Simulation summary

Q: What does ωB97M-V//ωB97X-D3(BJ) give for the post-reactive complex for In(CH<sub>3</sub>)<sub>3</sub> + BCl<sub>3</sub> → In(CH<sub>3</sub>)<sub>2</sub>Cl + BCl<sub>2</sub>CH<sub>3</sub> (ligand exchange, gas phase) (singlet) (remark: not checked against measurements)?
A: The enthalpy at 298 K relative to the separated reactants is -150.1 kJ/mol.

Task: estimate the PBE0-D3(BJ)//ωB97X-D3(BJ) result for the product complex of the gas-phase protolysis Ir(acac)(CO)2 + N2H4 → Ir(NH2NH)(CO)2 + Hacac (singlet; Hacac: acetylacetone (enol), acac: acetylacetonate) (remark: not checked against measurements).
Answer: enthalpy at 298 K relative to the separated reactants 28.1 kJ/mol

Task: estimate the r2SCAN-D4//ωB97X-D3(BJ) (ωB97X-V for some structures) result for the product complex of the gas-phase reaction CoCp(CO)2 + SiH(NH2)3 → CoH(CO)2 + Si(NH2)3(cyclo[CHCHCHCHCH]) (singlet; second reactant: a molecular model of a hydride on nitride; surface modeled: silicon nitride) (remark: not checked against measurements).
Answer: enthalpy at 298 K relative to the separated reactants 36.3 kJ/mol

Q: What does PBE0-D3(BJ)//ωB97X-D3(BJ) (ωB97X-V for some structures) give for an intermediate complex in the ligand exchange MoCl<sub>4</sub> + Al(CH<sub>3</sub>)<sub>3</sub> → Mo(CH<sub>3</sub>)Cl<sub>3</sub> + Al(CH<sub>3</sub>)<sub>2</sub>Cl in the gas phase (triplet, with both the old and the new bonds) (remark: not checked against measurements)?
A: The enthalpy at 298 K relative to the separated reactants is -84.1 kJ/mol.

Q: What does PW6B95-D3(BJ)//ωB97X-D3(BJ) give for the reactant complex of the gas-phase reaction Al(CH3)3 + cyclo[OSiH2OSiH2OSiH2OSiH2] → Al(OSiH2OSiH2OSiH2OSiH2CH3)(CH3)2 (singlet; second reactant: a molecular model of a siloxane ring of four Si; surface modeled: silica) (remark: not checked against measurements)?
A: The enthalpy at 298 K relative to the separated reactants is -63.4 kJ/mol.

Task: estimate the r2SCAN-D4//ωB97X-D3(BJ) result for the reactant complex of the gas-phase abstraction Ni(tmeda)Cl2 + OH → Ni(CH3N(CH3)CH2CHN(CH3)CH3)Cl2 + H2O (doublet; tmeda: tetramethylethylenediamine) (remark: not checked against measurements; spin-contaminated).
Answer: enthalpy at 298 K relative to the separated reactants -159.8 kJ/mol

Q: What does ωB97M-V//ωB97X-D3(BJ) (ωB97X-V for some structures) give for an intermediate complex in the ligand exchange MoI<sub>4</sub> + BH<sub>3</sub> → MoHI<sub>3</sub> + BH<sub>2</sub>I in the gas phase (triplet, with both the old and the new bonds) (remark: not checked against measurements)?
A: The enthalpy at 298 K relative to the separated reactants is -78.8 kJ/mol.

Q: What does PBE0-D3(BJ)//ωB97X-D3(BJ) give for the reactant complex of the gas-phase oxidative addition Ir(acac)(cod) + HCl → IrH(acac)(cod)Cl (singlet; acac: acetylacetonate, cod: 1,5-cyclooctadiene) (remark: not checked against measurements)?
A: The enthalpy at 298 K relative to the separated reactants is -40.8 kJ/mol.

Task: estimate the PW6B95-D3(BJ)//ωB97X-D3(BJ) result for the reactant complex of the gas-phase abstraction Ni(tmeda)Cl2 + SiH3 → Ni(tmeda)Cl + SiH3Cl (doublet; tmeda: tetramethylethylenediamine) (remark: not checked against measurements).
Answer: enthalpy at 298 K relative to the separated reactants -120.3 kJ/mol

Task: estimate the r2SCAN-D4//ωB97X-D3(BJ) result for the product complex of the gas-phase protolysis CoCp2 + HCl → CoCpCl + CpH (doublet) (remark: not checked against measurements).
Answer: enthalpy at 298 K relative to the separated reactants -38.5 kJ/mol

Q: What does r2SCAN-D4//ωB97X-D3(BJ) give for the post-reactive complex in the gas-phase abstraction reaction of MoCl<sub>5</sub> with CH<sub>3</sub> to give MoCl<sub>4</sub> and CH<sub>3</sub>Cl (triplet) (remark: not checked against measurements)?
A: The enthalpy at 298 K relative to the separated reactants is -164.4 kJ/mol.

Q: What does r2SCAN-D4//ωB97X-D3(BJ) (ωB97X-V for some structures) give for the reactant complex of the gas-phase oxidative addition Ru(PhEt) + H2O → RuH(PhEt)(OH) (triplet; PhEt: ethylbenzene) (remark: not checked against measurements)?
A: The enthalpy at 298 K relative to the separated reactants is -60.8 kJ/mol.

Q: What does ωB97M-V//ωB97X-D3(BJ) give for the post-reactive complex in the gas-phase abstraction reaction of TaI<sub>5</sub> with CH<sub>3</sub> to give TaI<sub>4</sub> and CH<sub>3</sub>I (doublet) (remark: not checked against measurements; strong spin-orbit coupling is left out)?
A: The enthalpy at 298 K relative to the separated reactants is -109.0 kJ/mol.

Q: What does r2SCAN-D4//ωB97X-D3(BJ) give for an intermediate of the gas-phase protolysis RhF6 + HI → RhF5I + HF (quartet, whose only reacting bonds are the old Rh-F and the new H-F) (remark: not checked against measurements)?
A: The enthalpy at 298 K relative to the separated reactants is -112.7 kJ/mol.

Task: estimate the ωB97M-V//ωB97X-D3(BJ) result for the reactant complex of the gas-phase reaction Ru(tmm)(CO)2 + Si(OOH)(OSiH3)3 → RuH(OOSi(OSiH3)3)(tmm)(CO)2 (singlet; second reactant: a molecular model of a hydroperoxide; surface modeled: silica; tmm: trimethylenemethane) (remark: not checked against measurements).
Answer: enthalpy at 298 K relative to the separated reactants -140.1 kJ/mol

Q: What does PW6B95-D3(BJ)//ωB97X-D3(BJ) give for an intermediate of the gas-phase protolysis Rh(CH2CHCH2)(CO)2 + HI → RhI(CO)2 + CH3CHCH2 (singlet, whose only reacting bonds are the old Rh-C and the new Rh-I) (remark: not checked against measurements)?
A: The enthalpy at 298 K relative to the separated reactants is -25.4 kJ/mol.